Calculated properties

1. Ga2CuLiTe4 (I-4), neutral Cu vacancy defect: r2SCAN+rVV10 vacancy-induced change in total magnetic moment 0.00 μB
2. (11-1)-oriented RuGaO4 surface (P2/c): r²SCAN ionization energy 6.53 eV
3. In5KS8 (C2/m): DD-RSH-CAM with spin-orbit coupling theoretical bandgap 2.73 eV
4. CuCaSb (P63/mmc): r²SCAN O adsorption energy (r2SCAN) -1.318 eV, OOH adsorption energy (r2SCAN) 1.20 eV, E_ads(O) − E_ads(OOH) (r²SCAN) -2.52 eV
5. Zr4Au3 (I4/mmm): r2SCAN, harmonic lowest zone-center optical phonon frequency from r2SCAN (imaginary modes shown as negative) 59 cm-1, highest zone-centre mode frequency from r²SCAN, neglecting LO–TO splitting 215 cm-1, ω_min at cell-doubling q-points (r2SCAN, negative if imaginary) 32 cm-1, r2SCAN imaginary soft-mode frequency (most negative value, 0 if none) 0 cm-1, max. phonon freq. (r2SCAN) 230 cm-1, average phonon frequency (r2SCAN) 125 cm-1
6. SnTe3O8 (Ia-3): r²SCAN ρ 5.86 g/cm³, energy above the lowest-energy combination of other phases -17 meV/atom, cohesive energy 4.01 eV/atom [experiment: density 6.04 g/cm³ (cubic, calculated from lattice parameter, X-ray density)]
7. (110)-oriented Pt3Hf2 surface (I4/mmm): r²SCAN OH adsorption energy (r2SCAN) -2.35 eV
8. NiO (Fm-3m): r²SCAN bulk modulus 218 GPa [experiment: bulk modulus 189 GPa]
9. Ti3WP6O24 (R3): r²SCAN atomic volume 13.5 A^3/atom
10. (001)-oriented SnSr2 surface (Pnma): r2SCAN+rVV10 specific surface energy 0.67 J/m^2
11. TaV (Cmmm), (010) surface: r²SCAN work function Φ 4.67 eV
12. Pt3P2S8 (P-3m1): r2SCAN+rVV10 magnetization M 0.00 Bohr magnetons per atom
13. PtCuCsSe5 (P21/m): r2SCAN+rVV10 magnetization M 0.00 Bohr magnetons per atom
14. (101)-oriented GaNb5Sb2 surface (I4/mcm): the study of adsorption in HSE06+D4 (starting from r2SCAN's structures) adsorption energy ΔE_O calculated with HSE06+D4 -2.43 eV
15. (001)-oriented Ti3MgSr2O9 surface (P4/mmm): HSE06, as a correction to r2SCAN+rVV10 (remark: a learned potential puts a cut that couldn't be used 0.33 J/m² lower; the crystal distorts in a learned potential) HSE06-calculated ionization energy (IE) 7.55 eV, HSE06 electron affinity 4.17 eV
16. AlS (R-3m): r2SCAN+rVV10 atomic volume 23.5 A^3/atom
17. ordered CaMg0.5Zn0.5 (Fm-3m): r²SCAN mean E_vac for a set of vacancies 0.37 eV
18. TlCu2Th2 (Cmmm): r²SCAN atomic volume 23.3 A^3/atom
19. SnZnMgO4 (Imma): HSE theoretical min. direct gap 3.94 eV
20. ordered HgTe0.2Se0.8 (P3m1): r2SCAN+rVV10 ECS flatness 1, Wulff area fraction of the main facet family 35 %, weighted surface energy γ̄ (Wulff shape) 0.30 J/m^2
21. scheelite-type LuVO4 (I41/a), (123) surface: r²SCAN specific surface energy 1.10 J/m^2
22. Ta4Mo3Rh (Pmmm): r2SCAN, quasi-harmonic to first order αV/3 at 300 K (r2SCAN) 5.7 ppm/°C, r²SCAN mean coefficient of linear thermal expansion (CLTE) between 300 and 1000 K 6.0 ppm/°C, thermodynamic Gruneisen parameter γth at T = 300 K from the r2SCAN meta-GGA 1.71, r2SCAN thermal pressure coefficient at 300 K 4.13 MPa/K
23. Tm2InTe (P4/mmm): r2SCAN+rVV10 atomic volume 25.8 A^3/atom
24. alacranite (As8S9): G0W0 from r2SCAN (with r2SCAN's spin-orbit coupling added) theoretical minimum direct band gap (G0W0+SOC) 2.84 eV, theoretical difference between the direct and fundamental band gaps (G0W0+SOC) 0.00 eV